Simulation summary

Compound	Case	Method	Remark	Thermodynamically stable charge state for EF at the GaN valence band maximum [e]	Stable charge state at the CBM of GaN [e]
F on N's site with added H near the interface of Al2O3 on GaN(0001)	depth 4.7 Å in the GaN, Ga-polar (0001) face against Al2O3, interface 1	HSE06 hybrid DFT	one site in one model; shallow levels aren't counted; its depth differs with its charge	3	1